DFT results

According to N12, N substituting for O (site 1 of 2) in LiGaMn2O6 [R3] (8.33% N) has a net spin moment of the cell of 11 μB and a largest spin moment on one atom of 2.654 μB. According to PET-OMAD-S (machine-learned potential), HfTa4CN3 [Cm] has a transverse speed of sound in a polycrystal of 2.978 km/s and an elastic Debye temperature of 436.4 K. At the optB88-vdW level, the PtNbGe(0 0 1) surface [Pnma] (15.0 Å thick film) shows a density of states within about 0.2 eV of the Fermi level of 0.636 states/eV per atom. At the PBEsol+DMFT level, Sc4Co3Ga [P4/mmm] shows a largest lasting moment of a d shell in the paramagnet of 0.272 μB and a largest instantaneous moment of a d shell of 1.429 μB. According to MACE-MPA-0+D3(BJ) (machine-learned potential), the half-Heusler PdZrGe(1 1 0) surface (4.3 Å thick film) has a surface energy of 1.93 J/m². According to r2SCAN0, a substitutional Fe impurity at the Sn site in PtSnS2Se2 [C2] (1 of 4 replaced) has a calculated widest gap near the Fermi level of 1.460 eV, a calculated gap between filled and empty levels of 1.460 eV, a net spin moment of the cell of 4 μB and a largest spin moment on one atom of 3.623 μB. According to r2SCAN meta-GGA, a neutral O vacancy (site 1 of 4) in MgZn7O8 [C2] (32-atom cell) has a mean outward shift of the defect site's first shell of neighbours of -0.213 Å and a largest shift of a host atom of 0.220 Å. According to PET-MAD-S 1.6 (machine-learned potential), Pd4SiP [I41/amd] has a shear modulus (Hill average) of 43.70 GPa, a Young's modulus (Hill average) of 118.7 GPa, an elastic constant C11 of 184.7 GPa, an elastic constant C12 of 117.5 GPa, an elastic constant C13 of 115.5 GPa and an elastic constant C33 of 187.2 GPa. According to r2SCAN meta-GGA, substitutional Zn in rhodium metal [Fm-3m] (1 of 27 replaced) has a density of states within about 0.4 eV of the Fermi level of 1.361 states/eV per atom. According to r2SCAN meta-GGA, Ga3PtMg3Ge2 [P-62m] has a lattice constant a of 6.753 Å, a lattice constant c of 4.011 Å, a density of 6.524 g/cm³, a mean distance to the nearest neighbour of 2.631 Å and a shortest distance between two atoms of 2.594 Å. According to HSE06 hybrid DFT, Bi substituting for Pb in Pb2CdS2Se [I4/mmm] (1 in 10) has a substitution energy of 1.16 eV. According to r2SCAN+rVV10, a substitutional Li impurity at the Mn site in AlB2-type manganese diboride [P6/mmm] (1 of 8 replaced) (remark: not the ground state) has a substitution energy of -0.05 eV.